{"formula": "Ag₂PbCl₄ (silver lead chloride)", "sg": "C2/m", "xc": "PET-MAD-S 1.6 (machine-learned potential)", "formation energy from the elements [eV per atom]": -0.95}